DFT results

r²SCAN+rVV10 predicts that Re2HfS3Se2Te (Cm) has a direction-averaged hole mass mh (harmonic mean) of 1.514 m₀. DFT-PBEsol gives ordered Si0.5Ge0.5O2 (P2_1/c) (on the lattice of TiGeO4) a direction-averaged hole mass mh (harmonic mean) of 1.415 m₀. SCAN+rVV10 predicts that indium oxide (C2/m) (at 15 GPa) has a direction-averaged hole mass mh (harmonic mean) of 1.179 m₀. LAK predicts that Ca3SeO6 (R-3) has a direction-averaged hole mass mh (harmonic mean) of 2.394 m₀. rev-vdW-DF2 predicts that C2H6Hg (P2_1/c) (remark: doubtful) has a direction-averaged hole mass mh (harmonic mean) of 2.126 m₀. DFT-HSE06 gives La2TaNbO8 (C2) (+0.8% biaxial strain in the (100) plane) (remark: doubtful) a direction-averaged hole mass mh (harmonic mean) of 1.719 m₀. TASK gives HgCuAgSiS4 (I-4) (remark: doubtful) a direction-averaged hole mass mh (harmonic mean) of 0.663 m₀. BEEF-vdW gives CsPH (P1) a direction-averaged hole mass mh (harmonic mean) of 3.069 m₀. WC predicts that cesium hexachlorotantalate (R-3) has a direction-averaged hole mass mh (harmonic mean) of 1.852 m₀. DFT-r2SCAN predicts that AgTaO3 (Pm-3m) (on the lattice of KTaO3) has a direction-averaged hole mass mh (harmonic mean) of 1.637 m₀, an arithmetic mean of the Voigt and Reuss shear moduli of 97.44 GPa, a VRH-averaged elastic modulus E of 252.0 GPa, an elastic stiffness c11 of 415.9 GPa and an elastic stiffness c12 of 96.44 GPa. DFT-r2SCAN gives MgZn2F6 (P-31m) a direction-averaged hole mass mh (harmonic mean) of 2.222 m₀. PBEsol+D3 gives MgCa4SrSe6 (C2/m) a direction-averaged hole mass mh (harmonic mean) of 0.378 m₀.